Calculated properties

rev-vdW-DF2 run on reaction 1/2 [RuF5]2(g) + 5/3 SiH3CH3(g) → Ru(s) + 5/3 SiF3CH3(g) + 5/2 H2(g) (remark: this method missed its lab check, putting depositions too far uphill) finished: electronic reaction energy ΔE_r = -10.32 eV, Gibbs free energy of reaction at 200 °C and 1 bar partial pressure of each gas = -11.46 eV, Gibbs free energy of reaction at 300 °C and 1 bar partial pressure of each gas = -11.68 eV, Gibbs free energy of reaction at 400 °C and 1 bar partial pressure of each gas = -11.90 eV
RPBE//rev-vdW-DF2 run on reaction Mo(N(CH3)2)4(g) + 2 SiH3N(CH3)2(g) → MoSi2(s) + 6 HN(CH3)2(g) (remark: this method missed its lab check, putting depositions too far uphill) finished: electronic reaction energy ΔE_r = -3.44 eV, Gibbs free energy of reaction at 200 °C and 1 bar partial pressure of each gas = -4.96 eV, Gibbs free energy of reaction at 300 °C and 1 bar partial pressure of each gas = -5.36 eV, Gibbs free energy of reaction at 400 °C and 1 bar partial pressure of each gas = -5.75 eV
RPBE//rev-vdW-DF2 run on reaction Mo((CH3)3CN)2(N(CH3)2)2(g) + Zn(C2H5)2(g) → Mo(s) + Zn(g) + 2 CH3C(CH2)CH3(g) + 2 C2H4(g) + 4 HCN(g) + 6 H2(g) (remark: this method missed its lab check, putting depositions too far uphill) finished: electronic reaction energy ΔE_r = 8.98 eV, Gibbs free energy of reaction at 200 °C and 1 bar partial pressure of each gas = -1.41 eV, Gibbs free energy of reaction at 300 °C and 1 bar partial pressure of each gas = -3.21 eV, Gibbs free energy of reaction at 400 °C and 1 bar partial pressure of each gas = -5.02 eV
RPBE//rev-vdW-DF2 run on reaction of Ir(CH2CHCH2)3(g) with 51/2 O3(g) to give Ir(s), 9 CO2(g), 51/2 O2(g) and 15/2 H2O(g) (remark: this method missed its lab check, putting depositions too far uphill) finished: electronic reaction energy ΔE_r = -91.53 eV, Gibbs free energy of reaction at 200 °C and 1 bar partial pressure of each gas = -101.75 eV, Gibbs free energy of reaction at 300 °C and 1 bar partial pressure of each gas = -103.99 eV, Gibbs free energy of reaction at 400 °C and 1 bar partial pressure of each gas = -106.16 eV
optB88-vdW//rev-vdW-DF2 run on reaction of gaseous TaF5 with 13/2 Si2H6(g) to give solid TaSi2, 5/4 SiF4(g) and 39/4 SiH4(g) (remark: this method missed its lab check, putting depositions too far uphill) finished: electronic reaction energy ΔE_r = -3.20 eV, Gibbs free energy of reaction at 200 °C and 1 bar partial pressure of each gas = -4.58 eV, Gibbs free energy of reaction at 300 °C and 1 bar partial pressure of each gas = -4.84 eV, Gibbs free energy of reaction at 400 °C and 1 bar partial pressure of each gas = -5.08 eV
rev-vdW-DF2 run on the reaction 3/2 NiAl(s) + Ni(CH2CHCH2)2(g) → 1/2 Ni5Al3(s) + 7/2 C(s) + 5/2 CH4(g) (remark: this method missed its lab check, putting depositions too far uphill) finished: electronic reaction energy ΔE_r = -4.17 eV, Gibbs free energy of reaction at 200 °C and 1 bar partial pressure of each gas = -4.91 eV, Gibbs free energy of reaction at 300 °C and 1 bar partial pressure of each gas = -5.05 eV, Gibbs free energy of reaction at 400 °C and 1 bar partial pressure of each gas = -5.19 eV
RPBE//rev-vdW-DF2 run on reaction 3 RhCl(PF3)2(g) + 11/2 SiH3N(CH3)2(g) → Rh3Si4(s) + 6 PF3(g) + 11/2 CH3NCH2(g) + 3/2 SiCl2(g) + 11 H2(g) (remark: this method missed its lab check, putting depositions too far uphill) finished: electronic reaction energy ΔE_r = 1.85 eV, Gibbs free energy of reaction at 200 °C and 1 bar partial pressure of each gas = -9.31 eV, Gibbs free energy of reaction at 300 °C and 1 bar partial pressure of each gas = -11.28 eV, Gibbs free energy of reaction at 400 °C and 1 bar partial pressure of each gas = -13.25 eV
optB88-vdW//rev-vdW-DF2 run on the reaction RhCl(PF3)2(g) + 2 O3(g) → Rh(s) + 2 POF3(g) + 1/2 Cl2(g) + 2 O2(g) (remark: this method missed its lab check, putting depositions too far uphill) finished: electronic reaction energy ΔE_r = -7.48 eV, Gibbs free energy of reaction at 200 °C and 1 bar partial pressure of each gas = -8.28 eV, Gibbs free energy of reaction at 300 °C and 1 bar partial pressure of each gas = -8.44 eV, Gibbs free energy of reaction at 400 °C and 1 bar partial pressure of each gas = -8.60 eV
RPBE//rev-vdW-DF2 run on the reaction 3 Ir(acac)3(g) + 5/3 Si3H8(g) → Ir3Si5(s) + 9/2 CH3CHCH2(g) + 9 CH2CO(g) + 9/2 C2H4(g) + 9/2 CO2(g) + 20/3 H2(g), acac: acetylacetonate (remark: this method missed its lab check, putting depositions too far uphill) finished: electronic reaction energy ΔE_r = 3.41 eV, Gibbs free energy of reaction at 200 °C and 1 bar partial pressure of each gas = -16.59 eV, Gibbs free energy of reaction at 300 °C and 1 bar partial pressure of each gas = -20.31 eV, Gibbs free energy of reaction at 400 °C and 1 bar partial pressure of each gas = -24.00 eV
optB88-vdW//rev-vdW-DF2 run on reaction 2 Ni(dmap)2(g) + 2 SiCl4(g) → Ni2Si(s) + 2 CH3N(CH3)CH2C(CH3)O(g) + 2 CH3NCH2(g) + SiCl2(g) + 3 C2H2(g) + 6 HCl(g) + 2 H2O(g), dmap: 1-dimethylamino-2-propoxide (remark: this method missed its lab check, putting depositions too far uphill) finished: electronic reaction energy ΔE_r = 15.63 eV, Gibbs free energy of reaction at 200 °C and 1 bar partial pressure of each gas = 4.29 eV, Gibbs free energy of reaction at 300 °C and 1 bar partial pressure of each gas = 2.22 eV, Gibbs free energy of reaction at 400 °C and 1 bar partial pressure of each gas = 0.15 eV
optB88-vdW//rev-vdW-DF2 run on reaction Ni(Me-amd)2(g) + 2 AlH(CH3)2(g) → Ni(s) + 2 Al(Me-amd)(CH3)2(g) + H2(g), Me-amd: N,N'-dimethylacetamidinate (remark: this method missed its lab check, putting depositions too far uphill) finished: electronic reaction energy ΔE_r = -4.84 eV, Gibbs free energy of reaction at 200 °C and 1 bar partial pressure of each gas = -4.54 eV, Gibbs free energy of reaction at 300 °C and 1 bar partial pressure of each gas = -4.49 eV, Gibbs free energy of reaction at 400 °C and 1 bar partial pressure of each gas = -4.45 eV
r2SCAN+rVV10//rev-vdW-DF2 run on reaction Ti(C6H6)2(g) + 3/2 [AlCl3]2(g) + 9/2 H2(g) → Al3Ti(s) + 2 C6H6(g) + 9 HCl(g) (remark: this method missed its lab check, putting depositions too far uphill) finished: electronic reaction energy ΔE_r = 9.98 eV, Gibbs free energy of reaction at 200 °C and 1 bar partial pressure of each gas = 7.21 eV, Gibbs free energy of reaction at 300 °C and 1 bar partial pressure of each gas = 6.63 eV, Gibbs free energy of reaction at 400 °C and 1 bar partial pressure of each gas = 6.06 eV
RPBE//rev-vdW-DF2 run on reaction Nb(N(CH3)2)5(g) + 2 SiCl4(g) + 3/2 H2(g) → NbSi2(s) + 5 HCN(g) + 5 CH4(g) + 8 HCl(g) (remark: this method missed its lab check, putting depositions too far uphill) finished: electronic reaction energy ΔE_r = 8.05 eV, Gibbs free energy of reaction at 200 °C and 1 bar partial pressure of each gas = -2.83 eV, Gibbs free energy of reaction at 300 °C and 1 bar partial pressure of each gas = -4.83 eV, Gibbs free energy of reaction at 400 °C and 1 bar partial pressure of each gas = -6.82 eV
optB88-vdW//rev-vdW-DF2 run on the reaction Cu(hfac)(vtms)(g) + 3 Al(CH3)3(g) → CuAl2(s) + Al(hfac)(CH3)2(g) + vtms(g) + 7/3 CH3CCH(g) + 35/6 H2(g), hfac: hexafluoroacetylacetonate, vtms: vinyltrimethylsilane, SiC5H12 (remark: this method missed its lab check, putting depositions too far uphill) finished: electronic reaction energy ΔE_r = 4.35 eV, Gibbs free energy of reaction at 200 °C and 1 bar partial pressure of each gas = 0.21 eV, Gibbs free energy of reaction at 300 °C and 1 bar partial pressure of each gas = -0.45 eV, Gibbs free energy of reaction at 400 °C and 1 bar partial pressure of each gas = -1.12 eV
rev-vdW-DF2 run on reaction Co(CO)3(NO)(g) + 5/2 H2(g) → Co(s) + 3 CO(g) + NH3(g) + H2O(g) (remark: this method missed its lab check, putting depositions too far uphill) finished: electronic reaction energy ΔE_r = -0.35 eV, Gibbs free energy of reaction at 200 °C and 1 bar partial pressure of each gas = -1.23 eV, Gibbs free energy of reaction at 300 °C and 1 bar partial pressure of each gas = -1.47 eV, Gibbs free energy of reaction at 400 °C and 1 bar partial pressure of each gas = -1.70 eV
rev-vdW-DF2 run on reaction Pt(CH2CHCH2)2(g) + SiH3CH3(g) → PtSi(s) + CH3CHCH2(g) + C2H4(g) + C2H2(g) + 2 H2(g) (remark: this method missed its lab check, putting depositions too far uphill) finished: electronic reaction energy ΔE_r = 0.35 eV, Gibbs free energy of reaction at 200 °C and 1 bar partial pressure of each gas = -1.90 eV, Gibbs free energy of reaction at 300 °C and 1 bar partial pressure of each gas = -2.31 eV, Gibbs free energy of reaction at 400 °C and 1 bar partial pressure of each gas = -2.73 eV
RPBE//rev-vdW-DF2 run on reaction 2 Ru(tmm)(CO)3(g) + 7 SiH2Cl2(g) → Ru2Si3(s) + 4 SiCl2(g) + 4 C2H2(g) + 6 CO(g) + 6 H2(g) + 6 HCl(g), tmm: trimethylenemethane (remark: this method missed its lab check, putting depositions too far uphill) finished: electronic reaction energy ΔE_r = 19.50 eV, Gibbs free energy of reaction at 200 °C and 1 bar partial pressure of each gas = 6.68 eV, Gibbs free energy of reaction at 300 °C and 1 bar partial pressure of each gas = 4.32 eV, Gibbs free energy of reaction at 400 °C and 1 bar partial pressure of each gas = 1.95 eV
rev-vdW-DF2 run on reaction NH3(g) → 3/2 H2(g) + 1/2 N2(g) (remark: not checked against measurements) finished: electronic reaction energy ΔE_r = 0.84 eV, Gibbs free energy of reaction at 200 °C and 1 bar partial pressure of each gas = -0.01 eV, Gibbs free energy of reaction at 300 °C and 1 bar partial pressure of each gas = -0.12 eV, Gibbs free energy of reaction at 400 °C and 1 bar partial pressure of each gas = -0.24 eV
rev-vdW-DF2 run on reaction TiCl4(g) + 5/2 [AlI3]2(g) + 7/2 H2(g) → TiAl(s) + 4 AlClI2(g) + 7 HI(g) (remark: this method missed its lab check, putting depositions too far uphill) finished: electronic reaction energy ΔE_r = 8.86 eV, Gibbs free energy of reaction at 200 °C and 1 bar partial pressure of each gas = 5.36 eV, Gibbs free energy of reaction at 300 °C and 1 bar partial pressure of each gas = 4.71 eV, Gibbs free energy of reaction at 400 °C and 1 bar partial pressure of each gas = 4.07 eV
rev-vdW-DF2 run on reaction Ni(CH2CHCH2)Cp(g) + 3 SiH2I2(g) → NiSi2(s) + CpH(g) + CH3CHCH2(g) + SiI2(g) + 4 HI(g) (remark: this method missed its lab check, putting depositions too far uphill) finished: electronic reaction energy ΔE_r = 1.50 eV, Gibbs free energy of reaction at 200 °C and 1 bar partial pressure of each gas = -0.49 eV, Gibbs free energy of reaction at 300 °C and 1 bar partial pressure of each gas = -0.88 eV, Gibbs free energy of reaction at 400 °C and 1 bar partial pressure of each gas = -1.28 eV
optB88-vdW//rev-vdW-DF2 run on reaction 3 MoCl5(g) + 6 SiH3CH3(g) → Mo3Si(s) + 5 SiCl3CH3(g) + 17/2 H2(g) + CH4(g) (remark: this method missed its lab check, putting depositions too far uphill) finished: electronic reaction energy ΔE_r = -11.86 eV, Gibbs free energy of reaction at 200 °C and 1 bar partial pressure of each gas = -14.26 eV, Gibbs free energy of reaction at 300 °C and 1 bar partial pressure of each gas = -14.71 eV, Gibbs free energy of reaction at 400 °C and 1 bar partial pressure of each gas = -15.18 eV
rev-vdW-DF2 run on reaction Sc(Me-amd)Cp2(g) + 4 [Al(CH3)2Cl]2(g) → Al3Sc(s) + AlCp(g) + 4 Al(CH3)Cl2(g) + 17/5 CpH(g) + CH3NCCH2(g) + HCN(g) + 59/5 H2(g), Me-amd: N,N'-dimethylacetamidinate (remark: this method missed its lab check, putting depositions too far uphill) finished: electronic reaction energy ΔE_r = 18.92 eV, Gibbs free energy of reaction at 200 °C and 1 bar partial pressure of each gas = 6.38 eV, Gibbs free energy of reaction at 300 °C and 1 bar partial pressure of each gas = 4.28 eV, Gibbs free energy of reaction at 400 °C and 1 bar partial pressure of each gas = 2.18 eV